- m-ZrO<sub>2</sub>, Ti<sub>Zr</sub>-F<sub>O</sub> complex, charge 0, spin 1/2, on the O site with 3 Zr at a mean 2.09 Å, about C1 symmetry, nucleus: Zr with 7 O at 2.06 to 2.29 Å, 3.38 Å from the atom with the most spin: DD-PBE0 on HSE06 geometries (remark: hardly checked against measurements for such a metal; the isotropic part lacks core polarization) b(⁹¹Zr) (axial hf coupling, A∥ = a + 2b) -0.32 MHz